Calculated properties

Cl$_6$In$_3$Y in P2$_1$, No. 4 (gap: G0W0, wavelength: 589, thickness: 500) was studied in r2SCAN+rVV10 with independent particles and G0W0's gap, where its difference in optical absorption threshold between polarizations equals 0.23 eV, its linear absorption coefficient at a wavelength of 589 nm equals 0.00 per μm, its independent-particle electronic dielectric constant equals 3.85 and its ν$_d$ equals 22.7.

Within r2SCAN with independent particles and G0W0's gap, ZnNH in Cc (gap: G0W0, wavelength: 589, thickness: 500) is found to have a difference in optical absorption threshold between polarizations of 0.96 eV, a linear absorption coefficient at a wavelength of 589 nm of 0.00 per μm, a photovoltaic efficiency limit for an absorber thickness of 500 nm of 11.4 % and an independent-particle electronic dielectric constant of 4.13.

Within r2SCAN+rVV10 with independent particles and r2SCAN+rVV10's gap, BiCdS2Cl in Pnma (gap: own, wavelength: 494, thickness: 500) is found to have a difference in optical absorption threshold between polarizations of 0.25 eV, a linear absorption coefficient at a wavelength of 494 nm of 0.29 per μm, a photovoltaic efficiency limit for an absorber thickness of 500 nm of 9.8 % and an independent-particle electronic dielectric constant of 8.05.

Ba2AlH7 in C2/c (gap: G0W0, wavelength: 589, thickness: 500) was studied in r2SCAN with independent particles and G0W0's gap, where its difference in optical absorption threshold between polarizations equals 0.05 eV, its linear absorption coefficient at a wavelength of 589 nm equals 0.00 per μm, its photovoltaic efficiency limit for an absorber thickness of 500 nm equals 0.0 %, its independent-particle electronic dielectric constant equals 3.52 and its ν$_d$ equals 28.6.

Within r2SCAN with independent particles and HSE06's gap, BSe$_3$Tl$_3$ in P2$_1$/m, No. 11 (gap: HSE06, wavelength: 589, thickness: 500) is found to have a difference in optical absorption threshold between polarizations of 0.37 eV, a linear absorption coefficient at a wavelength of 589 nm of 1.01 per μm, a photovoltaic efficiency limit for an absorber thickness of 500 nm of 16.2 % and an independent-particle electronic dielectric constant of 8.14.

zircon-type lanthanum phosphate (gap: HSE06, wavelength: 257, thickness: 500) was studied in r2SCAN with independent particles and HSE06's gap, where its difference in optical absorption threshold between polarizations equals 0.14 eV, its linear absorption coefficient at a wavelength of 257 nm equals 0.00 per μm, its independent-particle electronic dielectric constant equals 2.95 and its ν$_d$ equals 69.3.

Within r2SCAN with independent particles and G0W0's gap, KPSZn$_2$ in I4mm, No. 107 (gap: G0W0, wavelength: 589, thickness: 500) is found to have a difference in optical absorption threshold between polarizations of 0.40 eV, a linear absorption coefficient at a wavelength of 589 nm of 0.00 per μm, a photovoltaic efficiency limit for an absorber thickness of 500 nm of 2.4 %, an independent-particle electronic dielectric constant of 5.59 and a ν$_d$ of 14.3.

Within r2SCAN+rVV10 with independent particles and G0W0's gap, Sr2BN2Cl in Pnma (gap: G0W0, wavelength: 589, thickness: 500) is found to have a difference in optical absorption threshold between polarizations of 0.31 eV, a linear absorption coefficient at a wavelength of 589 nm of 0.00 per μm, an independent-particle electronic dielectric constant of 3.24 and a ν$_d$ of 38.8.

Pb2HgF6 in P31c (gap: HSE06, wavelength: 589, thickness: 500) was studied in PBEsol with independent particles and HSE06's gap, where its difference in optical absorption threshold between polarizations equals 0.10 eV, its linear absorption coefficient at a wavelength of 589 nm equals 0.00 per μm, its independent-particle electronic dielectric constant equals 3.70 and its ν$_d$ equals 29.3.

Within r2SCAN+rVV10 with independent particles and G0W0's gap, K$_3$P (potassium phosphide) in P6$_3$/mmc, No. 194 (gap: G0W0, wavelength: 589, thickness: 500) is found to have a difference in optical absorption threshold between polarizations of 0.17 eV, a linear absorption coefficient at a wavelength of 589 nm of 10.83 per μm, a photovoltaic efficiency limit for an absorber thickness of 500 nm of 29.3 % and an independent-particle electronic dielectric constant of 5.69.

Within r2SCAN with independent particles and G0W0's gap, B$_2$Na$_3$Nb$_3$O$_{12}$ in Cc, No. 9 (gap: G0W0, wavelength: 589, thickness: 500) is found to have a difference in optical absorption threshold between polarizations of 0.12 eV, a linear absorption coefficient at a wavelength of 589 nm of 0.00 per μm, an independent-particle electronic dielectric constant of 3.71 and a ν$_d$ of 31.6.

spinel CdLu$_2$Se$_4$ (gap: G0W0, wavelength: 589, thickness: 500) was studied in r2SCAN+rVV10 with independent particles and G0W0's gap, where its difference in optical absorption threshold between polarizations equals 0.00 eV, its linear absorption coefficient at a wavelength of 589 nm equals 1.09 per μm, its photovoltaic efficiency limit for an absorber thickness of 500 nm equals 16.4 % and its independent-particle electronic dielectric constant equals 5.96.

BaCu$_2$Se$_4$Th in C2/m, No. 12 (gap: HSE06, wavelength: 589, thickness: 500) was studied in r2SCAN+rVV10 with independent particles and HSE06's gap, where its difference in optical absorption threshold between polarizations equals 0.28 eV, its linear absorption coefficient at a wavelength of 589 nm equals 1.67 per μm, its photovoltaic efficiency limit for an absorber thickness of 500 nm equals 14.7 % and its independent-particle electronic dielectric constant equals 6.95.

Within r2SCAN with independent particles and HSE06's gap, perovskite strontium hafnium sulfide (gap: HSE06, wavelength: 450, thickness: 500) is found to have a difference in optical absorption threshold between polarizations of 0.03 eV, a linear absorption coefficient at a wavelength of 450 nm of 15.93 per μm, a photovoltaic efficiency limit for an absorber thickness of 500 nm of 14.5 % and an independent-particle electronic dielectric constant of 7.03.

Sr5Mn5O13 in P4/m (gap: own, wavelength: 589, thickness: 500) was studied in r2SCAN+U with independent particles and r2SCAN+U's gap, where its difference in optical absorption threshold between polarizations equals 0.50 eV, its linear absorption coefficient at a wavelength of 589 nm equals 12.54 per μm, its photovoltaic efficiency limit for an absorber thickness of 500 nm equals 30.4 % and its independent-particle electronic dielectric constant equals 7.78.

La$_2$Mn$_3$O$_3$P$_3$Y in Pmmn, No. 59 (gap: own, wavelength: 589, thickness: 500) was studied in r2SCAN with independent particles and r2SCAN's gap, where its difference in optical absorption threshold between polarizations equals 0.20 eV, its linear absorption coefficient at a wavelength of 589 nm equals 26.12 per μm, its photovoltaic efficiency limit for an absorber thickness of 500 nm equals 21.1 % and its independent-particle electronic dielectric constant equals 9.63.

In experiments on ZnSnP2 (I-42d), the electronic permittivity is 8.08 (chalcopyrite, 300 K). Within r2SCAN+rVV10 with independent particles and HSE06's gap, chalcopyrite-type zinc tin phosphide (gap: HSE06, wavelength: 589, thickness: 500) is found to have a difference in optical absorption threshold between polarizations of 0.01 eV, a linear absorption coefficient at a wavelength of 589 nm of 3.53 per μm, a photovoltaic efficiency limit for an absorber thickness of 500 nm of 26.2 % and an independent-particle electronic dielectric constant of 9.90.

FeO$_8$SbV$_2$ in Cmmm, No. 65 (gap: own, wavelength: 589, thickness: 500) was studied in r2SCAN+U with independent particles and r2SCAN+U's gap, where its difference in optical absorption threshold between polarizations equals 0.26 eV, its linear absorption coefficient at a wavelength of 589 nm equals 6.52 per μm, its photovoltaic efficiency limit for an absorber thickness of 500 nm equals 15.6 % and its independent-particle electronic dielectric constant equals 6.73.

Within r2SCAN with independent particles and G0W0's gap, LaWN$_3$ (lanthanum tungsten nitride) in Pna2$_1$, No. 33 (gap: G0W0, wavelength: 589, thickness: 500) is found to have a difference in optical absorption threshold between polarizations of 0.34 eV, a linear absorption coefficient at a wavelength of 589 nm of 2.76 per μm, a photovoltaic efficiency limit for an absorber thickness of 500 nm of 24.2 % and an independent-particle electronic dielectric constant of 10.98.

Within r2SCAN with independent particles and HSE06's gap, Na$_5$O$_8$SV in P2$_1$, No. 4 (gap: HSE06, wavelength: 589, thickness: 500) is found to have a difference in optical absorption threshold between polarizations of 0.00 eV, a linear absorption coefficient at a wavelength of 589 nm of 0.00 per μm, an independent-particle electronic dielectric constant of 2.49 and a ν$_d$ of 37.7.

Within r2SCAN with independent particles and r2SCAN's gap, MgScSe$_4$Y in Imma, No. 74 (gap: own, wavelength: 589, thickness: 500) is found to have a difference in optical absorption threshold between polarizations of 0.30 eV, a linear absorption coefficient at a wavelength of 589 nm of 0.63 per μm, a photovoltaic efficiency limit for an absorber thickness of 500 nm of 14.3 % and an independent-particle electronic dielectric constant of 6.49.

Within r2SCAN+rVV10 with independent particles and G0W0's gap, Rb2Ni3Se4 in Fddd (gap: G0W0, wavelength: 589, thickness: 500) is found to have a difference in optical absorption threshold between polarizations of 0.43 eV, a photovoltaic efficiency limit for an absorber thickness of 500 nm of 25.0 % and an independent-particle electronic dielectric constant of 7.54.

orthorhombic cesium lead bromide (gap: HSE06, wavelength: 589, thickness: 500) was studied in r2SCAN+rVV10 with independent particles and HSE06's gap, where its difference in optical absorption threshold between polarizations equals 0.17 eV, its linear absorption coefficient at a wavelength of 589 nm equals 0.00 per μm, its independent-particle electronic dielectric constant equals 3.91 and its ν$_d$ equals 17.5.

Within r2SCAN with independent particles and HSE06's gap, NaBO$_2$ (sodium metaborate) in R$\bar{3}$c, No. 167 (gap: HSE06, wavelength: 589, thickness: 500) is found to have a difference in optical absorption threshold between polarizations of 0.20 eV, a linear absorption coefficient at a wavelength of 589 nm of 0.00 per μm, an independent-particle electronic dielectric constant of 2.37 and a ν$_d$ of 70.1.